DFT results

LiSbZr2O6 [P4/mmm] / mBJ / mean electron effective mass: 0.66 m_e
CuMn2BiSe4 [Cm] / PBEsol / mean electron effective mass: 0.89 m_e
ordered Hg0.375Zn0.625S [Pm], uniaxially strained by +2% along [010] / PBE / mean electron effective mass: 0.13 m_e
SrPbTi2O6 [P4/mmm] / r2SCAN+rVV10 (remark: doubtful) / mean electron effective mass: 0.66 m_e
BaSrHf2O6 [P4/mmm], +2.4% shear strain between [110] and [001] / SCAN (remark: doubtful: the result may have an error that comes from the set-up or the analysis) / mean electron effective mass: 0.48 m_e
Sn3SiO8 [C2/m], +1% biaxial strain in the (001) plane / r2SCAN / mean electron effective mass: 0.25 m_e
LiC [Immm], -0.75% biaxial strain in the (100) plane / GLLB-SC (remark: doubtful) / mean electron effective mass: 0.77 m_e
In2GaBAs4 [I-4], -1% biaxial strain in the (100) plane / PBEsol / mean electron effective mass: 0.04 m_e
SiC [P3m1], uniaxially strained by +1% along [0001] / GFN1-xTB (tight binding) / mean electron effective mass: 0.61 m_e; vs experimental value: unstrained SiC (alpha, wurtzite, P63mc): electron mass 0.6 m_e (300 K)
In2O3 [P3121] / PW91 / mean electron effective mass: 0.13 m_e; vs experimental value: In2O3 (cubic, Ia-3): electron mass 0.3 m_e
rutile GeO2 [P42/mnm], +2% (100) biaxial strain, out-of-plane dimension fixed / r2SCAN / mean electron effective mass: 0.23 m_e
spinel CdIn2O4, +2.25% equibiaxial strain in (110) / PBEsol / mean electron effective mass: 0.13 m_e
AgAlO2 [P63/mmc], +1% equibiaxial strain in (0001) / PBEsol+D3(BJ) / mean electron effective mass: 0.50 m_e
Zn2SnGeO6 [C2/m], +2% [001] uniaxial strain, lateral dimensions fixed / PBEsol / mean electron effective mass: 0.21 m_e
ordered Hf0.5Zr0.5F4 [P2] / PBE (remark: doubtful) / mean electron effective mass: 4.99 m_e
Ag2TaNbO6 [R-3] / PBE / mean electron effective mass: 0.46 m_e